| Formula | Symmetry | Case | Functional | Volume [Å³ per atom] |
|---|---|---|---|---|
| FeMnPdNi | Pmmm | +1% uniaxial strain along [010] | PBE | 13 |